Simulation summary

With DFT-PBEsol, we obtain for Ba3Mn2O8 (barium manganate(V)) (space group R-3m, no. 166) (remark: doubtful) a hole mass (harmonic mean over directions) of 4.345 m_e.